With harmonic transition-state theory on rev-vdW-DF2, we obtain for the elementary step H<sub>2</sub>O<sub>2</sub>_ad → 2 OH_ad on Mo(110) with a Cl precoverage of 8.9 × 10¹⁴ atoms/cm² (1.12 nm² cell) (remark: this method missed its lab check on clean surfaces' barriers; the layer rearranges into a higher form than its reference, and a lower one may exist; the barrier may be too high, as the path starts above the reactants' lowest state; the saddle is mainly another motion than the bond's breaking) a log10 of the reverse rate coefficient in s⁻¹ per surface site at 300 °C, for unit coverages of the reacting species of -33.4.